Calculated properties

Calculations on CrVO₄ (Imma) with r2SCAN+U yield an OER overpotential of 0.69 V, a ΔG_O* − ΔG_OH* of 0.96 eV, a ΔG_OH* of 0.97 eV and an absolute difference between 1.6 eV and the free energy change of the OH-to-O step of 0.64 eV.

With r²SCAN, we obtain for Sr₂InRuO₆ (P2₁/c) an OER overpotential of 0.69 V, a ΔG_O* − ΔG_OH* of 1.56 eV, a ΔG_OH* of 0.26 eV and an absolute difference between 1.6 eV and the free energy change of the OH-to-O step of 0.04 eV.

Calculations on CaCdFeGaO5 (P212121) with r²SCAN yield an OER overpotential of 0.51 V, a ΔG_O* − ΔG_OH* of 1.74 eV, a ΔG_OH* of 0.13 eV and an absolute difference between 1.6 eV and the free energy change of the OH-to-O step of 0.14 eV.

Calculations on Fe₂RhBO₆ (P2₁2₁2₁) (face: (1 0 1)) with r2SCAN+U yield an OER overpotential of 0.78 V and a ΔG_OH* of 0.35 eV.

With r²SCAN, we obtain for Ba6CdNi2W3O18 (P-3m1) an OER overpotential of 0.57 V, a ΔG_O* − ΔG_OH* of 1.80 eV, a ΔG_OH* of 0.66 eV and an absolute difference between 1.6 eV and the free energy change of the OH-to-O step of 0.20 eV.

With r2SCAN+U, we obtain for monoclinic NiWO₄ an OER overpotential of 1.03 V, a ΔG_O* − ΔG_OH* of 2.26 eV, a ΔG_OH* of 2.11 eV and an absolute difference between 1.6 eV and the free energy change of the OH-to-O step of 0.66 eV.

With r2SCAN+U, we obtain for betaII-Li₂MnSiO₄ an OER overpotential of 0.97 V, a ΔG_O* − ΔG_OH* of 2.20 eV, a ΔG_OH* of 0.43 eV and an absolute difference between 1.6 eV and the free energy change of the OH-to-O step of 0.60 eV.

Calculations on MnFeTi₂O₆ (P1) (face: (0 1 -1)) with r2SCAN+U yield an OER overpotential of 0.80 V, a ΔG_O* − ΔG_OH* of 2.03 eV and a ΔG_OH* of 0.89 eV.

With r²SCAN, we obtain for Na₂La₂Ag(BO₃)₃ (Amm2) an OER overpotential of 0.58 V, a ΔG_O* − ΔG_OH* of 1.17 eV, a ΔG_OH* of 1.81 eV and an absolute difference between 1.6 eV and the free energy change of the OH-to-O step of 0.43 eV.